Calculated properties

Within DFT-PBEsol, aluminum interstitial migration in cubic diamond (C) (path: the lowest for long-range travel, charge +3) (remark: the same calculation in r2SCAN missed its lab check) is found to have a lowest principal value of the migration dipole tensor, P_saddle − ⟨P_ground⟩ with the ground state averaged over its orientations (positive when it dilates the lattice) of -18.9 eV, an intermediate principal value of the saddle-point elastic dipole tensor relative to the orientation-averaged ground state (positive = expansive) of 15.9 eV and a max. principal value of the migration dipole tensor, transition state minus orientational average of the ground state (> 0 for expansion) of 15.9 eV.